First-principles data

crystal & space group & case & method & remark & result \\
\hline
amorphous 3:1:2 indium-gallium-zinc oxide & - & Zn atom (bonded to 4 O; 3.17 Å from the defect) at an O vacancy holding one H (charge -1; as H on metal; the missing O was bonded to 1 In and 2 Zn; nearest metals Zn at 1.8 Å, Zn at 2.0 Å, In at 2.1 Å, In at 3.3 Å and Ga at 3.4 Å) & r²SCAN & not checked against measurements; a learned potential made the glass; it may ionize in a larger cell; metals trap two of the electrons, and in HSE06 such forms are almost never as stable as charge +1; without the cell's charged background, about 0.2 eV higher per unit of positive charge; with the core hole its sign may differ & Zn 1s binding energy shift without final-state effects, relative to the Zn average in the defect-free film 0.07 eV; initial-state contribution to the Zn 1s binding energy shift, referenced to the same atom with no defect present 0.03 eV \\
zinc-blende ZnS(110) at one H2S per top Zn, of which 1/3 have split into SH and H & - & C atom (in C2H6In; bonded to 3 H and In; one of 2 alike) of the adsorbed product of the step S-H* + InMe3 → S-InMe2* + CH4, areal coverage of 0.82 per square nanometer & r²SCAN on r²SCAN+rVV10 geometries & the surface is metastable, as it has a lower form; the product may have lower forms & ground-state Bader charge of C -0.38 e; final-state Bader charge of C, including the core-hole charge -1.17 e; increase in the adsorbate's Bader electron population with the core hole (an overestimate of the charge transfer) 0.20; highest minus lowest initial-state C 1s core-level shift (CLS) among like atoms 0.10 eV \\
Cu2Al3 & No. 164 & freestanding [0001]-oriented nanowire, 0.61 nm in diameter,, 10 atoms per unit cell, composition Al6Cu4 & r²SCAN & - & broken-bond fraction of the ideal bulk-truncated structure (bulk bonds ≤ 3 Å) 43 %; proportion of under-coordinated atoms in the unrelaxed, as-cut geometry 100 % \\
initially clean asymmetric-dimer Si(100)-p(2×2) with HCl added to a coverage of 5.1 × 10¹⁴ cm⁻² & - & recoil ejection of H from the surface, H coordinated to 1 Si of the surface and sitting 0.81 Å below the top atom, one run after a 3.906 eV kick straight out along the normal, lateral cell area 1.18 nm², 0 K & r²SCAN molecular dynamics & - & ΔE_pot at 2.05 fs 0.92 eV; ΔE_pot at 4.59 fs 2.26 eV; ΔE_pot at 8.18 fs 3.03 eV; ΔE_pot at 14.9 fs 3.41 eV; ΔE_pot at 49.8 fs 3.63 eV; ΔE_pot at 73.58 fs 3.66 eV \\
bare tetragonal SrTiO3(001), SrO-ended & - & ordered monolayer of the sulfonic acid C12H26O3S (R-SO3H → RSO3* + H*, R = dodecyl, H* on a surface anion), packing density 2.2 molecules/nm², 2 per supercell & BEEF-vdW on rev-vdW-DF2 geometries & not checked against measurements & monolayer formation energy per molecule from the uncoated substrate and the vapor (negative values favorable) -3.65 eV \\
TiO2(101) (anatase, clean surface) & - & surface O atom (bonded to 2 Ti, and to O of the adsorbate; 0.1 Å above the adsorbate-free surface's top heavy atom) beside adsorbed atomic O, areal coverage of 0.86 per square nanometer & r²SCAN ΔSCF on r²SCAN+rVV10 geometries & - & O 1s core ionization energy (relative to the vacuum level of the surface with no adsorbate, calibrated using one experimental peak) 538.07 eV; ΔEB(O 1s) relative to the substrate line 2.49 eV; initial-state part of BE(O 1s) − BE(substrate O 1s) 2.03 eV; core-hole screening contribution to the O 1s BE shift relative to the substrate signal 0.46 eV \\
alpha-Al2O3 & R-3c & Zn on Al's site next to interstitial H, net spin 1 μB at charge -1 and 0 μB at charge -2 & r²SCAN & one charge is never the lowest (negative U); the pair isn't bound at some charges; such values missed their lab check & photoluminescence linewidth at 0 K for recombination of a valence-band hole with the defect in charge state -2 0.74 eV \\
InAlP2 (space group P-4m2) in which Zn replaces 3.12% of the In atoms (3.4×10²⁰ cm⁻³) & - & periodically doped ordered alloy, neutral impurities, r2SCAN cell parameters from before doping, excluding SOC & LAK on r²SCAN geometries & not checked against measurements & energy of the VBM above the Fermi level for the undoped host at the same hole concentration, assuming rigid bands 0.142 eV; g(EF) of the undoped host in the rigid-band model at equal hole concentration 4.5e+21 per eV per cm³ \\
V_O + S near the interface of amorphous Al2O3 on beta-Ga2O3(-201) & - & 1.1 Å from interface 1 on the amorphous Al2O3 side & HISS & one site in one model; the passivant doesn't stay bonded at the defect; includes a wider rearrangement of the stack; its depth differs with its charge; the same calculation in HSE06 missed its lab check & (+6/+4) charge transition level above the VBM of β-Ga2O3 2.60 eV \\
InGaZnO4 & No. 10 & (Mg(Zn)–W(In)) defect complex, Ga and Zn ordered in rows, charge +1, spin 1, on the In site with 6 O at a mean 2.19 Å, about C1 symmetry, nucleus: Zn with 4 O at 1.96 to 2.04 Å, 3.55 Å from the atom with the most spin & r²SCAN on HSE06 geometries & sensitive to the k-mesh & eQV_zz/h (⁶⁷Zn) 7.54 MHz; site spin magnetisation (Voronoi-cell integration) 0.002 electrons \\
the reaction TaNI3* → TaI3* + N* on N-terminated ε-TaN(10-11) & - & - & optB88-vdW//rev-vdW-DF2 & the same calculation in rev-vdW-DF2 missed its lab check & forward activation barrier from the adsorbed reactant 2.65 eV \\
NO on O/Ru(0001) at an O precoverage of 9.8 atoms/nm² & - & lateral cell area: 1.02 nm² & RPBE//rev-vdW-DF2 & the same calculation in rev-vdW-DF2 missed its lab check on clean surfaces & adsorption energy, with more negative values meaning stronger binding -1.80 eV; coverage-induced change in adsorption energy from the clean surface (positive if weaker) 0.38 eV \\